Simulation summary

hexagonal PRuTi (space group P-62m, No. 189) / hybrid DFT (HSE06) (remark: not checked against measurements; the lattice has imaginary phonons at 295 K in one or more functionals) / product ρλ of resistivity and mean free path (constant mean free path, along a): 27.2 ×10⁻¹⁶ Ω m² / product ρλ of resistivity and mean free path (constant mean free path, along c): 13.6 ×10⁻¹⁶ Ω m² / product ρλ of resistivity and mean free path (constant mean free path, averaged over directions): 20.4 ×10⁻¹⁶ Ω m²
monoclinic Pd3Ta4Te16 (space group C2/m, No. 12), r²SCAN geometry, b < c < a setting / r2SCAN + spin-orbit coupling (remark: without dispersion, so weakly bound layers or chains may lie too far apart) / product ρλ of resistivity and mean free path (constant mean free path, from the conductivity's mean over directions): 55.4 ×10⁻¹⁶ Ω m²
orthorhombic Ge2Pt3 (space group Cmcm, No. 63) / RPBE (remark: not checked against measurements; the lattice has imaginary phonons at 295 K in one or more functionals) / product ρλ of resistivity and mean free path (constant mean free path, along a): 9.56 ×10⁻¹⁶ Ω m² / product ρλ of resistivity and mean free path (constant mean free path, along b): 18.5 ×10⁻¹⁶ Ω m² / product ρλ of resistivity and mean free path (constant mean free path, along c): 16.3 ×10⁻¹⁶ Ω m² / product ρλ of resistivity and mean free path (constant mean free path, averaged over directions): 13.6 ×10⁻¹⁶ Ω m²
monoclinic CoGe (space group C2/m, No. 12) / TASK (remark: not checked against measurements) / product ρλ of resistivity and mean free path (constant mean free path, xx, along a): 31.6 ×10⁻¹⁶ Ω m² / product ρλ of resistivity and mean free path (constant mean free path, yy, along b): 6.05 ×10⁻¹⁶ Ω m² / product ρλ of resistivity and mean free path (constant mean free path, zz): 18.6 ×10⁻¹⁶ Ω m² / product ρλ of resistivity and mean free path (constant mean free path, xz): 0.727 ×10⁻¹⁶ Ω m² / product ρλ of resistivity and mean free path (constant mean free path, averaged over directions): 12.0 ×10⁻¹⁶ Ω m²
orthorhombic InPd2 (space group Pnma, No. 62) / hybrid DFT (HSE06) (remark: not checked against measurements) / product ρλ of resistivity and mean free path (constant mean free path, along a): 22.0 ×10⁻¹⁶ Ω m² / product ρλ of resistivity and mean free path (constant mean free path, along b): 11.3 ×10⁻¹⁶ Ω m² / product ρλ of resistivity and mean free path (constant mean free path, along c): 10.3 ×10⁻¹⁶ Ω m² / product ρλ of resistivity and mean free path (constant mean free path, averaged over directions): 13.0 ×10⁻¹⁶ Ω m²
orthorhombic InLu2Ni2 (space group Cmmm, No. 65), a < b setting / TASK (remark: not checked against measurements) / product ρλ of resistivity and mean free path (constant mean free path, along a): 9.46 ×10⁻¹⁶ Ω m² / product ρλ of resistivity and mean free path (constant mean free path, along b): 30.0 ×10⁻¹⁶ Ω m² / product ρλ of resistivity and mean free path (constant mean free path, along c): 11.3 ×10⁻¹⁶ Ω m² / product ρλ of resistivity and mean free path (constant mean free path, averaged over directions): 13.2 ×10⁻¹⁶ Ω m²
monoclinic NiSe7Ta2 (space group C2/m, No. 12), crystal structure from r2SCAN, cell edges b, a, c in order of increasing length / LAK (remark: without dispersion, so weakly bound layers or chains may lie too far apart; its Fermi surface is small, so slight doping could change this greatly) / product ρλ of resistivity and mean free path (constant mean free path, from the conductivity's mean over directions): 150 ×10⁻¹⁶ Ω m²